Calculated properties

Hg2Zn2S3Se in Cm, #8, I_Se center, on 1 of 4 sublattice sites
functional: PET-OMat-S (machine-learned potential)
substitution energy: 0.40 eV

Ba2CuGa7 in Cmm2, In substituting for Ga (site 2 of 5), 1 in 21
functional: vdW-DF3-opt2
remark: doubtful: it includes the strain energy of another functional's geometry
substitution energy: 0.29 eV

HfNb2P in Cmcm, #63, Mo_Hf center, on 1 of 6 sublattice sites
functional: r2SCAN+SOC
substitution energy: 1.53 eV

Zr5Pb3 in P63/mcm, #193, Mg_Pb center, on 1 of 12 sublattice sites
functional: r2SCAN
substitution energy: 1.34 eV

Al2PAs in P1, #1, Si_As center (site 4 of 4), on 1 of 8 sublattice sites
functional: r2SCAN
substitution energy: 2.40 eV

TaWMoP3 in P-6m2, #187, Zr_Ta center (site 1 of 2), on 1 of 6 sublattice sites
functional: PBEsol
substitution energy: -0.66 eV

La4RhGa3 in Pmm2, Sc substituting for La (next to 7 Ga), 1 in 16
functional: PBEsol
substitution energy: 0.23 eV

ScHfZr6 in P-6m2, #187, W_Zr center (site 1 of 2), on 1 of 18 sublattice sites
functional: MS-PBEl
remark: doubtful: it includes the strain energy of another functional's geometry
substitution energy: 1.38 eV

Cu3Au-type TaIr3, Cd_Ta center, on 1 of 8 sublattice sites
functional: PET-OMAD-S (machine-learned potential)
substitution energy: 3.13 eV

HfNb2CN2 in I4mm, #107, P_C center, on 1 of 5 sublattice sites
functional: r2SCAN
substitution energy: 1.66 eV

Ti3Nb3Ge4 in C2, #5, Si_Ge center (site 1 of 3), on 1 of 12 sublattice sites
functional: r2SCAN+SOC
remark: doubtful: it includes the strain energy of another functional's geometry
substitution energy: -0.28 eV

MgTiCu4In2 in P4/mmm, #123, Hf_Ti center, on 1 of 4 sublattice sites
functional: PET-OMAD-S (machine-learned potential)
substitution energy: -0.16 eV